Simulation summary

| Crystal | Symmetry | System | Functional | Remark | Result |
|---|---|---|---|---|---|
| isolated AlN(110) slab of 9 cation planes built from the B1 (Fm-3m) phase | - | before adsorption | one-shot HSE06 on r²SCAN+rVV10 orbitals and geometries | not checked against measurements; the k-mesh can miss a band edge | depth of the bulk conduction band minimum below the mean vacuum level of the two faces 0.07 eV |
| perovskite-phase SrTiO3 with La occupying 6 of the Sr sites and Al occupying 6 of the Ti sites in 8 formula units | - | one quasi-random cell, stress-free, space group Ama2 | LDA | not checked against measurements | calculated energy band gap 2.8 eV |
| Ta | Im-3m | interstitial O at the 1/2⟨111⟩ edge dislocation, slip vector 1/2⟨111⟩ on (110), line sense along ⟨112⟩, one defect per 8.0 Å of dislocation length | PBEsol | - | nearest-neighbor distance of O in the bulk 2.01 angstrom; Löwdin partial charge of O in bulk material -0.49 e |
| TiN (100) surface, bare before adsorption, with 5.6 × 10¹⁴ Cl atoms/cm² adsorbed | - | removal of one surface atom as TiCl(g), simulation cell with a 0.71 nm² cross-section parallel to the surface | rev-vdW-DF2//r²SCAN+rVV10 | not checked against measurements; an upper bound | energy required for removal at the least strongly held site found, any ligands being taken from the surface 7.97 eV |
| the reaction Al(CH3CH(CH2)CH3)2(hfac)* → Al(CH3CH(CH2)CH3)2* + hfac* on Al-terminated θ-CuAl2(001) | - | hfac: hexafluoroacetylacetonate | harmonic transition-state theory on optB88-vdW//rev-vdW-DF2 | the same calculation in rev-vdW-DF2 missed its lab check on barriers; the surface itself rearranges; DFT didn't follow the whole path | log10 k_b (s⁻¹ per site, unit coverages) at 300 °C 6.3 |
| Mo | Im-3m | In on Mo's site at the ⟨100⟩ edge dislocation, b = ⟨100⟩, ξ ∥ ⟨011⟩, (011) glide plane, defect repeated periodically every 8.9 Å along the line | PBEsol | the same calculation in r2SCAN missed its lab check in other metals | segregation energy to the dislocation, sign chosen so that positive means attraction 1.46 eV |
| amorphous In-Ga-Zn oxide (In:Ga:Zn = 2:1:2) | - | In atom (bonded to 6 O at 2.11 to 2.38 Å), defect-free, quenched sample 2 | LAK on r²SCAN geometries | such values missed their lab check, which had only other elements; a learned potential made the glass | C_Q (e²qQ/h) of ¹¹⁵In 144 MHz |
| dissociative (e,2e) reaction of gas-phase SiOCl2 leading to neutral SiCl2 and the O⁺ ion | - | - | PBE0-D3(BJ)//ωB97X-D3(BJ) | not checked against measurements | thermodynamic energy threshold E_thr at 0 K 19.16 eV |
| MoSi2 | I4/mmm | C11b phase, pure shear stress on the (110) plane in the [1-11] direction | r2SCAN | - | initial shear modulus 195 GPa |
| Hf0.5Zr0.5O2:Ge (Pca2₁, Ge on 6.25% of cation sites) | - | (001) epitaxial film, biaxial strain of -1%, alloy modelled by one Hf15Zr15Ge2O64 SQS, spatially uniform switching by oxygen transit through the metal planes, via Pbcm | HSE06 on r²SCAN+rVV10 geometries | not checked against measurements | polarisation switching barrier 185.4 meV per formula unit |
| gaseous Cu(triaz) | - | triaz: 1,3-diisopropyltriazenido | PBE0-D3(BJ) | - | μ 1.75 D; highest occupied molecular orbital eigenvalue, ε_HOMO -5.66 eV; calculated E_gap (HOMO-LUMO) 3.85 eV; zero-point vibrational energy 533.8 kJ/mol; standard molar entropy at 298 K 468 J/(mol K); harmonic vibrational frequency of the most intense IR band 1436 cm⁻¹ |
| gaseous Ir(O)H2⁻ | - | singlet, anion of: dihydridooxoiridium | PBE0-D3(BJ)//ωB97X-D3(BJ) | - | singlet–triplet electronic energy gap (E_T − E_S) 0.20 eV |